DFT results

Within rev-vdW-DF2, the reaction H2* → 2 H* on Al-terminated Al3Ta(110) precovered with 3.6 N(CH3)2 per nm² (1.4 nm² cell) (remark: the saddle is mainly another motion than the bond's breaking) is found to have a transition-state H–H bond length for the bond being broken of 0.78 Å, an absolute value of the transition-state imaginary frequency, frozen slab of 584 1/cm, a Bader charge on the adsorbate in the transition state (net) of -0.12 e and a zero-point energy correction to the forward activation energy of 0.03 eV.